Computed values

With r²SCAN+rVV10, we obtain for a free-standing (100) film of 6 cation layers cut from monoclinic (P21/c) Hf0.5Zr0.5O2 (Hf and Zr in alternate planes, with 3 H2O taken up on each face per 27 Å² cell) (remark: this method missed its lab check) a surface energy γ (mean of both faces, relative to the crystal and free H2O at 0 K) of -0.47 J m⁻² and a ΔE per adsorbed H2O with respect to the clean film (negative when adsorption is favored) of -1.446 eV.
Calculations on a free-standing (0001) film of 8 cation layers cut from layered hexagonal (P63/mmc) ZnO (indices based on a 3.4 × 3.4 × 4.4 Å unit cell, bare surfaces) with PBEsol on r²SCAN+rVV10 geometries (remark: not checked against measurements) yield a surface energy γ (mean of both faces) of 0.47 J m⁻², a total energy minus that of bulk wurtzite (B4, P63mc) of 196.0 meV per cation, an energy of the crystal that it was cut from relative to the bulk wurtzite (P63mc) phase of 122.7 meV per cation and a magnitude of the vacuum-level offset between the two faces of 0.01 eV.
With LDA on r²SCAN+rVV10 geometries, we obtain for a free-standing rutile (P42/mnm) SnO2(110) slab with 4 cation layers ((2×1) surface cell of 43 Å², 1 NH3 adsorbed per side) (remark: not checked against measurements) a surface energy γ (mean of both faces, relative to the crystal and free NH3 at 0 K) of 0.60 J m⁻², an E_rel (refs. bulk P42/mnm rutile and free NH3, 0 K) of 199.7 meV per cation and a ΔE per adsorbed NH3 with respect to the clean film (negative when adsorption is favored) of -2.013 eV.
With LDA on r²SCAN+rVV10 geometries, we obtain for a free-standing (110) film of 12 cation layers cut from zinc blende (F-43m) AlN (indices based on a 4.4 × 4.4 × 4.4 Å unit cell, bare surfaces) (remark: not checked against measurements) a surface energy γ (mean of both faces) of 2.59 J m⁻², a total energy minus that of bulk wurtzite (B4, P63mc) of 408.4 meV per cation, an energy of the crystal that it was cut from relative to the bulk wurtzite (P63mc) phase of 45.3 meV per cation and a magnitude of the vacuum-level offset between the two faces of 0.00 eV.
Calculations on a free-standing (101) film of 8 cation layers cut from polar orthorhombic (Pca21) ZrO2 (polar axis c, with 1 H2O taken up on each face and 1 × (H⁺ taken off on the positive face and H⁺ added on the negative face) per 37 Å² cell) with r²SCAN on r²SCAN+rVV10 geometries (remark: not checked against measurements) yield a surface energy γ (mean of both faces, relative to the crystal and free H2O at 0 K) of 0.85 J m⁻², an energy measured from the monoclinic (P21/c) bulk and a reservoir of free H2O at 0 K of 295.6 meV per cation, an E_rel of the parent crystal (reference: bulk monoclinic P21/c) of 50.0 meV per cation and a change in total energy per cell when the adsorbate-free film takes up H2O (negative if stabilizing) of -4.870 eV.
With PBEsol on r²SCAN+rVV10 geometries, we obtain for a free-standing (010) film of 6 cation layers cut from polar orthorhombic (Pca21) HfO2 (polar axis c, with 2 × (O replaced by 2 F) on each face per 26 Å² cell) (remark: not checked against measurements) a surface energy γ (mean of both faces, relative to the crystal and free HF and H2O at 0 K) of -0.96 J m⁻², an E_rel w.r.t. bulk monoclinic P21/c, HF(g) and H2O(g) at 0 K of -202.4 meV per cation, an E_rel of the parent crystal (reference: bulk monoclinic P21/c) of 60.0 meV per cation, a total-energy change per oxygen atom of the bare film replaced by 2 F, with uptake of HF and release of H2O (exothermic if negative) of -2.361 eV and a magnitude of the vacuum-level offset between the two faces of 0.00 eV.
Calculations on the 6-cation-layer unsupported (001) slab of anatase TiO2 (space group I41/amd) (bare slab subjected to a biaxial strain of +2%) with HSE06 on r²SCAN+rVV10 geometries (remark: not checked against measurements) yield a surface energy γ (mean of both faces, relative to the equally strained crystal) of 1.12 J m⁻² and a magnitude of the vacuum-level offset between the two faces of 0.00 eV.
Calculations on the (1 1 -1) free surface of WSi2 (C11b structure, unreconstructed, vicinal to (110), second lowest-energy edge termination in PBEsol at midway chemical potentials, whose least coordinated atom is Si with 5 neighbours, stoichiometric) with LDA on rescaled PBEsol geometries (remark: not checked against measurements) yield a surface energy γ of 2.78 J m⁻².
With rev-vdW-DF2, we obtain for the (10-10) facet of Pd2Si in P-62m (outer planes as cut: Pd2Si/Pd/Si/Pd at depths of 0.0/1.5/1.9/2.2 Å) (remark: not checked against measurements) a surface energy γ of 1.64 J m⁻².
With LDA on r²SCAN+rVV10 geometries, we obtain for a free-standing rutile (P42/mnm) GeO2(101) slab with 6 cation layers ((2×1) surface cell of 46 Å², 1 NH3 adsorbed per side) (remark: not checked against measurements) a surface energy γ (mean of both faces, relative to the crystal and free NH3 at 0 K) of 1.18 J m⁻², an E_rel (refs. bulk P42/mnm rutile and free NH3, 0 K) of 283.8 meV per cation and a ΔE per adsorbed NH3 with respect to the clean film (negative when adsorption is favored) of -2.215 eV.
With PBEsol on r²SCAN+rVV10 geometries, we obtain for a free-standing α-Al2O3(01-12) slab (corundum, R-3c) with 6 cation layers (indices based on a 4.8 × 4.8 × 13.0 Å unit cell, bare surfaces) (remark: not checked against measurements) a surface energy γ (mean of both faces) of 1.84 J m⁻², an energy relative to the bulk α (corundum, R-3c) phase of 464.9 meV per cation and a magnitude of the vacuum-level offset between the two faces of 0.01 eV.
Calculations on the (331) facet of Cu in Fm-3m (miscut from (111), without reconstruction) with PBEsol (remark: not checked against measurements) yield a surface energy γ of 1.86 J m⁻². In the lab, Cu (Fm-3m) shows a mean surface energy of 1.75 J/m² (in ultra high vacuum or helium).
With PBEsol on r²SCAN+rVV10 geometries, we obtain for a free-standing (01-11) film of 6 cation layers cut from hexagonal (P-3m1) La2O3 (indexed on a 3.9 × 3.9 × 6.1 Å cell, 2×1 cell, with 3 × (O replaced by NH) on each face per 55 Å² cell) (remark: not checked against measurements) a surface energy γ (mean of both faces, relative to the crystal and free NH3 and H2O at 0 K) of 2.01 J m⁻², an energy relative to the bulk hexagonal (P-3m1) phase and free NH3 and H2O at 0 K of 571.3 meV per cation and a substitution energy relative to the clean slab, per O replaced by NH, with NH3 as reactant and H2O as by-product (negative if exothermic) of 1.465 eV.
With PBEsol, we obtain for the (650) surface of Ag in Fm-3m (unreconstructed, vicinal to (110)) (remark: not checked against measurements) a surface energy γ of 1.20 J m⁻². Measurements on Ag (Fm-3m) find a mean surface energy of 1.14 J/m².
With r²SCAN+rVV10 on rescaled PBEsol geometries, we obtain for the (2 -1 1) free surface of RuAl in Pm-3m (unreconstructed, vicinal to Al-ended (100), second lowest-energy edge termination in PBEsol at midway chemical potentials, whose least coordinated atom is Al with 4 neighbours, with 1 more Al atom per period than the crystal and its terraces would have) (remark: not checked against measurements) a surface energy γ (chemical potentials midway between the pure elements' limits) of 2.77 J m⁻².
Calculations on the (111) surface of HfSi in Pnma (outer planes as cut: Hf/Si/Hf/Hf at depths of 0.0/0.1/0.4/0.7 Å, axes: 6.9 × 3.8 × 5.2 Å) with optB88-vdW//rev-vdW-DF2 (remark: not checked against measurements) yield a surface energy γ (at mid-range chemical potentials) of 2.25 J m⁻².